Crystal, Symmetry, System, Method, Remark, Result
rutile TiO2, P42/mnm, "Al on Ti's site, net spin 1 μB at charge 0 and 0 μB at charge -1", DD-r2SCAN, depends on the cell's size, ΔQ (0/-1) 4.03 amu^½ Å; largest atomic displacement between the 0 and -1 charge states 0.25 Å
V_Si plus added H close to the interface between HfSiO₄ and Si(001), -, 3.1 Å into the silicon from its upper (001) interface with HfSiO₄ (interface 1), HSE06, one site in one model; the defect moves or rebonds away from this site; its rebonding leaves an atom further out short of a bond; its depth differs with its charge, "spin-only total magnetic moment of the supercell, charge state +2 1 μB; minimum bond length at the H atom (H–Si bond), charge state +2 1.614 Å; Q(H) from IAO analysis, charge state +2 -0.12 e; largest atomic Hirshfeld spin population, on Si, charge state +2 0.49 μB"
SiH₂I₂* → SiH₂I* + I* step on Si-terminated NbSi₂(101̄2) at a CH₃ precoverage of 7.8 nm⁻², -, 1.53 nm² surface supercell, r2SCAN+rVV10//rev-vdW-DF2, "the same calculation in rev-vdW-DF2 missed its lab check on clean surfaces' barriers; the saddle has no imaginary mode on a rigid slab; the surface itself rearranges; the layer rearranges into a higher form than its reference, and a lower one may exist; may include a further rebuilding of the surface; an earlier saddle may be higher; it binds differently on the clean surface", "change in apparent activation energy relative to the clean surface, both measured from the gas phase 2.10 eV"
reaction ZrCpCl3* → Zr(cyclo[CCHCHCHCH])Cl3* + H* on Si-terminated ZrSi2(021) (axes c < a < b), -, -, optB88-vdW//rev-vdW-DF2, this method puts whole depositions too far uphill, energy of reaction with all species adsorbed separately -0.22 eV
wurtzite GaN, -, "complex formed by a beryllium dopant on a gallium site and a nitrogen-site vacancy, charge +1, spin 1/2, about C3v symmetry, nucleus: N with 4 Ga at 1.90 to 1.98 Å, 1.9 Å from the atom with the most spin, mean of 6 alike", r2SCAN on HSE06 geometries, this charge is never the stable one, ¹⁴N NQCC 0.63 MHz; Voronoi spin population of the atom 0.026 electrons
oxygen interstitial close to the amorphous Al₂O₃/amorphous SiO₂ interface, -, "5.6 Å into amorphous SiO₂ from interface 1, bonded to 1 O + 1 Si at charge +1 and to 2 Si at charge -2", HSE06, one site in one model, "spin-only total magnetic moment of the supercell, charge state +1 1 μB; shortest interatomic distance from the O atom to a bonded neighbor, O, charge state +1 1.308 Å; Q(O) from IAO analysis, charge state +1 -0.17 e; largest atomic Hirshfeld spin population, on O, charge state +1 0.47 μB"
α-Ga₂O₃ (R-3c) with a 6.25% Ce fraction on the Ga sublattice (2.6×10²¹ cm⁻³), -, "neutral dopants on a regular lattice, r2SCAN cell of the dopant-free crystal, SOC off", LAK on r2SCAN geometries, "not checked against measurements; dopant states pin the Fermi level, so the carrier count is an estimate", "change in VBM energy due to doping, with the host atom cores as reference -0.064 eV; remaining spectral weight at the top of the valence band 79 %; Ce contribution to the valence band maximum 3.7 %; VBM exchange splitting ΔE_ex (minority − majority) -0.003 eV; host-core-aligned shift of the conduction band minimum (CBM) with doping 0.256 eV; band-unfolding weight of the CBM state 77 %"
amorphous GaZnO_x (Ga/Zn = 5/1), -, "Ga atom (bonded to 4 O at 1.83 to 1.90 Å), defect-free, melt-quenched sample 4", r2SCAN, such values missed their lab check; a learned potential made the glass, C_Q (e²qQ/h) of ⁷¹Ga 27.0 MHz; quadrupolar asymmetry 0.53
the reaction SiH2I2* → SiHI2* + H* on Ni/Si-terminated NiSi(111) precovered with 2.6 PF3 per nm², -, 1.16 nm² cell, harmonic transition-state theory on rev-vdW-DF2, "this method missed its lab check on clean surfaces' barriers; an adsorbed state may be short-lived; the barrier may be too high, as the path starts above the reactants' lowest state; the layer rearranges into a higher form than its reference, and a lower one may exist", log10 of the backward rate constant in site⁻¹ s⁻¹ at 300 °C and unit coverages -5.2
"Pca2₁ ZrO₂ with 6.25% In on cation sites, compensated by vacancies on 1.56% of O sites", -, "(111) film, -2% biaxial strain, one Zr₃₀In₂O₆₃ SQS, lowest-barrier unconstrained switching path found, 32 f.u.", r2SCAN+rVV10, not checked against measurements, barrier height for polarization switching 16.9 meV per formula unit
"SiH3(NMe2) adsorbed on Ge(111), with one Cl on each top Ge atom", -, "not dissociated, surface concentration 0.80E14 cm-2", r2SCAN+rVV10, -, closest-contact distance between adsorbate N and surface Cl atoms not bonded to each other 2.89 Å; largest change in silicon-hydrogen bond length on adsorption -0.012 Å
amorphous In-Ga-Zn oxide (In:Ga:Zn = 1:2:1), -, "O atom (bonded to 1 In, 1 Ga and 2 Zn; 2.68 Å from the defect) at interstitial H (charge -1; as H on metal; nearest metals Ga at 1.6 Å, Zn at 2.6 Å, Ga at 2.8 Å, Zn at 2.9 Å and In at 3.0 Å)", LAK on r2SCAN geometries, such values missed their lab check; a learned potential made the glass; usually not the lowest form at this charge; includes a lasting rearrangement of the glass, C_Q (e²qQ/h) of ¹⁷O -2.82 MHz
aqueous [Co(C2H4NO2)(OH)(H2O)3]⁺, -, "octahedral, singlet, ligand bound by 1 amine N and 1 carboxyl O; ligand, in any protonation state: glycinate", B3LYP-D4/C-PCM with no outer waters, -, oxygen–hydrogen bond length for the most positive hydrogen 0.973 Å; vibrational zero-point energy 429.1 kJ mol⁻¹; CN_Co 6
zinc-blende InP, -, "gallium dopant on a phosphorus site, most stable geometry for each charge state", r2SCAN, the spin is unsure, ε(0/1−) − E_v 0.56 eV; pressure coefficient of the (0/-1) transition level relative to the valence band maximum -1 meV/GPa; linear pressure coefficient of E_CBM − ε(0/-1) 87 meV/GPa
decomposition of adsorbed Al(CH₃)Cl₂ to adsorbed AlCl₂ and adsorbed CH₃ on the Co(0001) surface, -, -, RPBE//rev-vdW-DF2, "a bond is so stretched that an adsorbate may be little more than its pieces; the barrier may be far too high, as the path may not begin at the reactant's lowest pose; no saddle, as the path falls straight to the products", "activation energy along the proposed path, from the adsorbed reactant 0.36 eV"
Al₃Ru₂, I4/mmm, iron dopant on a ruthenium site, optB86b-vdW on r2SCAN geometries, not checked against measurements, heat of solution of iron (references: bulk Fe and bulk Ru) 1.24 eV
the gas-phase dissociation MgCp(SiMe3) → MgCp + SiMe3, -, -, r2SCAN-D4//ωB97X-D3(BJ), not checked against measurements, bond dissociation energy D_0 2.22 eV
ligand redistribution SiH(CH₃)₃(g) + GeH₄(g) → SiH₂(CH₃)₂(g) + GeH₃CH₃(g), -, -, ωB97X-D3(BJ), -, entropy change of the reaction at 298 K and 1 bar 18.0 J/(mol K); ΔZPE_rxn 2.8 kJ mol⁻¹
bare Ti(0001), -, "reaction AlMe3 → AlMe2* + Me* (dissociative adsorption), 1.19 nm² cell", RPBE//r2SCAN+rVV10, r2SCAN+rVV10 missed its lab check on barriers; its electronic state is in doubt; other bonds change too; r2SCAN+rVV10's magnetism here may be an artefact, reverse barrier 1.41 eV
reaction Ni(tmeda)* → Ni(CH3N(CH3)CH2CHN(CH3)CH3)* + H* on Al-terminated NiAl(100), -, tmeda: tetramethylethylenediamine, rev-vdW-DF2, "this method missed its lab check; the barrier may be too low, as DFT didn't follow the whole path", energy barrier for the surface reaction from the adsorbed initial state 1.10 eV
hydroxylated (0001) surface of α-Al₂O₃ at a bridging OH coverage of 15.3 nm⁻², -, "band of the bend of OH bonded to two Al (one mode per cell) at the reacting site after the step O-MoCl4* + H2O → O-MoCl3(OH)* + HCl (earlier: MoCl5 binds at O-H and loses Cl as HCl), 1.4 nm² supercell", PBEsol, such values missed their lab check in r2SCAN+rVV10; the product may have lower forms, harm. freq. 811 cm^-1
H diffusing along the (101̄3)[12̄10] STGB of hcp Ru, -, -, PBEsol, the same calculation in r2SCAN missed its lab check, "activation energy for diffusion along [12̄10] (including any defect formation energy) 0.50 eV; activation energy for diffusion along [303̄2̄] (including any defect formation energy) 1.01 eV; activation energy difference relative to bulk diffusion, along the easiest direction -0.08 eV; segregation-corrected activation energy difference, Q_gb + E_seg − Q_bulk (easiest direction) -0.35 eV"
Ni₂Si, Pnma, "Ar at a vacancy trap on the Si sublattice, 10 Ni and 2 Si around the argon atom", r2SCAN, -, net Bader charge of argon -0.18 e; Ar Bader volume 13.5 Å³
amorphous In-Ga-Zn-O (In:Ga:Zn = 2:1:2), -, "O atom (of a hydroxyl; neighbours Ga at 1.82 Å (which has 4 O), Zn at 1.99 Å (4 O); H at 1.000 Å; 1.0 Å from the defect) at interstitial H (charge -1; as a hydroxyl; nearest metals Ga at 2.3 Å, Zn at 2.4 Å, In at 2.9 Å, Zn at 3.1 Å and In at 3.3 Å)", LAK on r2SCAN geometries, "such values missed their lab check; a learned potential made the glass; the structure isn't a minimum in HSE06; metals trap two of the electrons, and in HSE06 such forms are almost never as stable as charge +1; includes a lasting rearrangement of the glass", C_Q (e²qQ/h) of ¹⁷O 6.26 MHz; quadrupolar asymmetry 0.54